Simulation summary

Formula	Symmetry	Case	Theory	Remark	Result
monoclinic hafnium(IV) oxide	P21/c	Mg substituting for Hf next to an O monovacancy, at the O site with 3 Hf neighbors (average distance 2.08 Å), spin moment 1 μB in the -1 charge state and 0 μB in the -2 charge state, with the -2 charge state in a metastable structure	hybrid DFT (HSE06)	such values missed their lab check	energy released on relaxing charge state -1 from the equilibrium geometry of charge state -2 to its own 1.05 eV; S_HR in charge state -1, from the geometry of charge state -2 31; effective vibrational quantum ħΩ at charge -1 along the generalized coordinate Q between charge states -1 and -2 28 meV; energy released on relaxing charge state -2 from the equilibrium geometry of charge state -1 to its own 0.93 eV; S_HR in charge state -2, from the geometry of charge state -1 28; effective vibrational quantum ħΩ at charge -2 along the generalized coordinate Q between charge states -1 and -2 26 meV
AlN(10-10) slab with a single H adsorbed on every top-layer N and a single NH2 on every top-layer Al	-	band of the symmetric N-H stretch of hydrogen-bonded NH2 bonded to Al and Hf (one mode per cell) at the reacting site after the step N-H* + N-Hf(NH2)3* → (N)2Hf(NH2)2* + NH3 (earlier: HfCl4 binds at N-H and loses Cl as HCl, then NH3 replaces the grafted group's Cl with NH2, releasing HCl (three times)), lateral cell size 0.9 nm²	DFT-PBEsol	not checked against measurements; the product may have lower forms; rough, from few k-points	in-plane IR intensity per cell (x + y) 20 km/mol